DFT results

| Compound | Case | Theory | Remark | Result |
|---|---|---|---|---|
| gaseous AlH(NH2) | name: amidohydridoaluminium | PBE0-D3(BJ)//ωB97X-D3(BJ) | not checked against measurements | vertical ionization energy 7.83 eV; AIE 6.96 eV; vertical electron affinity (VEA) 0.55 eV; EA_adiab 0.87 eV; anion vertical electron detachment energy (VEDE) 1.12 eV |
| gaseous GaBr3(py) | name: tribromo(pyridine)gallium | ωB97M-V//ωB97X-D3(BJ) | not checked against measurements | vertical ionization energy 9.76 eV; AIE 9.01 eV; vertical electron affinity (VEA) 0.87 eV; EA_adiab 1.38 eV; anion vertical electron detachment energy (VEDE) 1.71 eV |
| gaseous Si(SiCl3)Cl2 | name: dichloro(trichlorosilyl)silicon | r²SCAN-D4//ωB97X-D3(BJ) | not checked against measurements | vertical ionization energy 8.55 eV; vertical electron affinity (VEA) 2.01 eV; EA_adiab 2.91 eV; anion vertical electron detachment energy (VEDE) 3.57 eV |
| gaseous As(vinyl)2 | name: divinylarsenic | CCSD(T)//ωB97X-D3(BJ) | not checked against measurements | vertical ionization energy 7.46 eV; AIE 7.43 eV; vertical electron affinity (VEA) 1.18 eV; EA_adiab 1.33 eV; anion vertical electron detachment energy (VEDE) 1.32 eV |
| gaseous SiHFBr | name: bromofluorosilyl radical | B2GP-PLYP-D3(BJ)//ωB97X-D3(BJ) | not checked against measurements | vertical ionization energy 9.05 eV; vertical electron affinity (VEA) 1.29 eV; EA_adiab 2.11 eV; anion vertical electron detachment energy (VEDE) 2.81 eV |
| gaseous HC3N | name: cyanoacetylene | PBE0-D3(BJ)//ωB97X-D3(BJ) | - | vertical ionization energy 11.49 eV; AIE 11.29 eV |
| gaseous CaBr | name: calcium monobromide | PBE0-D3(BJ)//ωB97X-D3(BJ) | not checked against measurements | vertical ionization energy 6.04 eV; AIE 5.99 eV; vertical electron affinity (VEA) 1.14 eV; EA_adiab 1.20 eV; anion vertical electron detachment energy (VEDE) 1.22 eV |
| gaseous ZnEtCl | name: chloro(ethyl)zinc | PBE0-D3(BJ)//ωB97X-D3(BJ) | - | vertical ionization energy 10.06 eV |
| gaseous SiHI2 | name: diiodosilyl radical | CCSD(T)//ωB97X-D3(BJ) | not checked against measurements | vertical ionization energy 8.09 eV; vertical electron affinity (VEA) 1.90 eV; EA_adiab 2.80 eV; anion vertical electron detachment energy (VEDE) 3.31 eV |
| gaseous Al(NMe2)2 | name: bis(dimethylamido)aluminium | B2GP-PLYP-D3(BJ)//ωB97X-D3(BJ) | not checked against measurements | vertical ionization energy 7.10 eV; AIE 6.21 eV; vertical electron affinity (VEA) 0.66 eV; EA_adiab 1.07 eV; anion vertical electron detachment energy (VEDE) 1.40 eV |
| gaseous InCl(OtBu) | name: (tert-butoxo)chloroindium | PBE0-D3(BJ)//ωB97X-D3(BJ) | not checked against measurements | vertical ionization energy 8.26 eV; vertical electron affinity (VEA) 2.19 eV; EA_adiab 2.85 eV; anion vertical electron detachment energy (VEDE) 3.34 eV |
| gaseous CHClI2 | name: chlorodiiodomethane | B2GP-PLYP-D3(BJ)//ωB97X-D3(BJ) | - | vertical ionization energy 9.24 eV |